Task: estimate the r2SCAN result for interstitial O in cubic Y2O3 (Ia-3) (charge 0) (remark: such values missed their lab check).
Answer: initial-state O 1s binding-energy shift from the perfect crystal (one atom 3.1 Å from the defect's centre) -0.03 eV, initial-state O 1s binding-energy shift from the perfect crystal (one atom 3.3 Å from the defect's centre) 0.02 eV, initial-state O 1s binding-energy shift from the perfect crystal (one atom 3.4 Å from the defect's centre, the lower in value of 2 sorts there) -0.02 eV, initial-state O 1s binding-energy shift from the perfect crystal (one atom 3.4 Å from the defect's centre, the higher in value of 2 sorts there) 0.14 eV and initial-state O 1s binding-energy shift from the perfect crystal (one atom 4.3 Å from the defect's centre) 0.15 eV

Q: What does r2SCAN+rVV10 give for an O atom (in H3HfO3; bonded to H and Hf; accepting an H bond from O; one of 3 alike) of the adsorbed product of the step O-HfCl(OH)2* + H2O → O-Hf(OH)3* + HCl (earlier: HfCl4 binds at O-H and loses Cl as HCl, then H2O replaces the grafted group's Cl with OH, releasing HCl (twice)) on α-cristobalite SiO2(101) surface with 4.9 single silanol groups per nm² (surface coverage 0.61 nm⁻²) (remark: the product may have lower forms)?
A: The bond length O-H is 0.96 Å, the bond length O-Hf is 1.99 Å, the hydrogen-bond length from H to its acceptor (accepted from O) is 1.77 Å and the height above the adsorbate-free surface's top heavy atom is 1.4 Å.

Q: What does HSE06 give for Nb_Ga in wurtzite gallium mononitride (P63mc) (spin-polarized, total moment 0 μB at charge state +2 and 1 μB at charge state +1) (remark: from an extrapolated curve; such barriers missed their lab check, and real ones can be far lower)?
A: The classical capture barrier from the configuration-coordinate curves (electron capture at charge +2) is 0.02 eV.

Q: What does r2SCAN + spin-orbit coupling + Boltzmann transport with a constant mean free path give for Li2AuTl (F-43m) (r2SCAN structure) (remark: not checked against measurements; the lattice has imaginary phonons at 295 K in one or more functionals)?
A: The transverse orbital magnetoresistance Δρ/ρ (averaged over three axes, with field times mean free path at 100 T nm) is 0.24 %, the transverse orbital magnetoresistance Δρ/ρ (averaged over three axes, with field times mean free path at 1000 T nm) is 15 %, the longitudinal orbital magnetoresistance Δρ/ρ (averaged over three axes, with field times mean free path at 100 T nm) is 0.16 % and the longitudinal orbital magnetoresistance Δρ/ρ (averaged over three axes, with field times mean free path at 1000 T nm) is 9.6 %.